Computed values

* D019 Ti3In [P63/mmc], As substituting for In, 25% As: HSE06 electronic DOS in a window of about ±0.4 eV centered on the Fermi energy 0.624 states/eV per atom